Computed values

1. tungsten selenide (WSe2), W PKA, 2H, bonded to 6 Se, 150-atom periodic cell, 0 K, lattice optimised with r2SCAN+rVV10, four-index PKA direction [-1 0.5 0.5 0.29], 24° from the closest bond, path 1.0 Å from the Se atom lying 2.3 Å ahead, ER = 35.7 eV (single run): r2SCAN molecular dynamics number of surviving Se vacancies 0.00, number of surviving W vacancies 1, residual misplaced atom count (interstitial, shifted or anti-site) 3, number of atoms that replaced another atom of the same element 1, distance between the initial and final positions of the primary knock-on atom (PKA) 3.5 Å